DFT results

rev-vdW-DF2 predicts that SnPb4S4Se (space group R3m) has a volume of 26.7 Å³ per atom.